Compound	Space group	Case	Functional	Remark	Result	measured
Hf2W	C2/m	-	r²SCAN	-	formation energy per atom 0.1 eV atom⁻¹	-
Sc2CoAgAl4	Amm2	-	SevenNet-0 (machine-learned potential)	-	lowest q = 0 optical phonon frequency ν_opt (minus sign if imaginary) 62.86 1/cm	-
WPt3	P63/mmc	on the lattice of WRh3	r²SCAN	-	average nearest-neighbor distance ⟨d_NN⟩ 2.658 Å; mean Pt-site bond distance (CN = 12) 2.717 Å	-
ZnBeSeTe	P3m1	-	SevenNet-l3i5 (machine-learned potential)	-	bulk modulus B 52 GPa	-
Mg3Nb6O11	P-3m1	-2.25% biaxial strain in the (0001) plane, other dimensions held	HSE06	-	theoretical band gap E_g 1.1 eV	-
Rh7Zn	Fm-3m	-	PET-OMat-S (machine-learned potential)	-	lowest q = 0 optical phonon frequency ν_opt (minus sign if imaginary) 111.6 1/cm	-
silica	Cc	+0.75% biaxial strain in the (001) plane	HSE06	doubtful	orientationally averaged effective hole mass (harmonic average) 2.465 mₑ	-
Rh21PdPt2	Immm	-	r²SCAN	-	mean density of states in a window of roughly ±0.4 eV centred on E_F 1.431 states/eV per atom	-
RuPdPt6Ge4	Pm	-	PBEsol	-	mean Ru-site bond distance (CN = 11) 2.806 Å	-
WAs	P4/nmm	-	SCAN	-	mean density of states in a window of roughly ±0.2 eV centred on E_F 0.463 states/eV per atom; mean Fermi velocity ⟨v_F⟩ 6.499 10⁵ m/s	-
ordered In0.8Al0.2P0.8Sb0.2	R3m	-	GFN1-xTB (tight binding)	-	lowest q = 0 optical phonon frequency ν_opt (minus sign if imaginary) -25.81 1/cm	-
YOs2Ge2	I4/mmm	-	MGGAC	-	mean density of states in a window of roughly ±0.2 eV centred on E_F 0.634 states/eV per atom	-
SrMg2La	Fm-3m	-	SOGGA	-	cell volume per atom 32 Å³/atom	-
lanthanum fluoride	P6_3/mmc	+2% uniaxial strain along [0001]	PBEsol	-	unit cell dimension a 4.107 Å; c-axis lattice parameter 7.427 Å; volumetric mass density 5.996 g/cc; average nearest-neighbor distance ⟨d_NN⟩ 2.412 Å; shortest bond length from F to its first coordination sphere 2.371 Å; longest F–neighbour distance in the first coordination sphere 2.686 Å	unstrained LaF3 (P-3c1): density 5.94 g/cm³ (given as specific gravity); unstrained LaF3 (P63/mmc): a = 4.149 Å (290 K, Z=2 subcell)
YNi2B2	Fddd	+1% uniaxial strain along [001]	PBEsol	-	cell volume per atom 12 Å³/atom	-
Ga4As3F3	Cm	-	LDA	-	m_e* 0.06 mₑ	-
Ti6Al2PN	C2/m	-	r²SCAN	-	unit cell dimension a 10.87 Å; length of lattice vector b 3.212 Å; c-axis lattice parameter 8.742 Å; volumetric mass density 4.202 g/cc; average nearest-neighbor distance ⟨d_NN⟩ 2.279 Å; interaxial angle β in the conventional cell 91.20 degrees	-
FeIr3	P6_3/mmc	-	PBEsol	not the ground state	spin polarization P close to the Fermi level 43.99 %; largest on-site spin moment 2.318 Bohr magnetons	-
Sc3TaCo4	P4/mmm	+2% biaxial strain in the (001) plane, other dimensions held	r²SCAN	-	average nearest-neighbor distance ⟨d_NN⟩ 2.667 Å; shortest bond length from Ta to its first coordination sphere 2.600 Å; longest Ta–neighbour distance in the first coordination sphere 2.600 Å	-
ordered Mg0.5Cd0.5S	P4/mmm	-	HSE06	-	c33 139.2 GPa; c44 44.43 GPa; Voigt-Reuss-Hill Poisson ratio ν_VRH 0.268; v_L (polycrystal) 5.664 km s⁻¹; transverse sound velocity v_t of the polycrystalline aggregate 3.189 km s⁻¹; θ_D from the mean sound velocity 395.3 K	-
Fe7Al2	P-3m1	at 10 GPa	PBEsol+SOC	-	mean density of states in a window of roughly ±0.2 eV centred on E_F 0.948 states/eV per atom; largest on-site spin moment 2.177 Bohr magnetons; highest atom-resolved orbital moment m_L in absolute value 0.051 Bohr magnetons	-
Hf2VNi3	R-3m	-	r²SCAN	-	volumetric mass density 11.41 g/cc; average nearest-neighbor distance ⟨d_NN⟩ 2.558 Å; unit cell dimension a 4.996 Å; c-axis lattice parameter 11.79 Å; mean Hf-site bond distance (CN = 16) 2.927 Å	-
C4H10N2O4	Pccn	-1% biaxial strain in the (010) plane	r²SCAN+D3(BJ)	-	longest O–neighbour distance in the first coordination sphere 1.267 Å; lattice strain Δd/d_0 of the (010) planes 0.676 %	-
NaFeO6I	P312	at 5 GPa	rMGGAC	-	magnetic moment per atom 0.2 μB/atom	-
Cs2TlCl5	I4mm	-1.5% uniaxial strain along [110]	r²SCAN0	-	theoretical smallest direct gap 4.609 eV; E_strained − E_unstrained 0.346 meV/atom; stress along the uniaxial loading direction (positive for tension) -0.157 GPa	-
RbBrI6	R-3m	-	PBEsol	without LO-TO splitting	maximum zone-center phonon frequency (no LO-TO splitting) 189 1/cm	-
PdFeCl4	I-4	spins up-down-up-down	HSE06	doubtful	relative energy ΔE (FM start = 0) -4.346 meV per Fe atom	-
Cr6C5	C2/m	-	SevenNet-l3i5 (machine-learned potential)	-	lowest q = 0 optical phonon frequency ν_opt (minus sign if imaginary) 89.29 1/cm	-
Sc3BiO7	Cmcm	-	PBEsol	-	theoretical band gap E_g 1.5 eV	-
Ti2Ta2Se7Te	Pm	on the lattice of Hf2Ta2Se7Te	LDA	-	mean density of states in a window of roughly ±0.4 eV centred on E_F 0.519 states/eV per atom	-
FeMgSe	P-3m1	-	rev-vdW-DF2	-	power reflection coefficient at 589 nm 32.10 %; real refractive index (589 nm) 2.271; extinction coefficient at 589 nm 1.637; real refractive index (193 nm) 2.117; extinction coefficient at 193 nm 1.820	-
ordered CdS0.5Se0.5	R-3m	+1.5% shear strain between [1-100] and [11-20]	PBEsol+D3	-	E_strained − E_unstrained 0.475 meV/atom; shear stress σ_s 0.519 GPa	-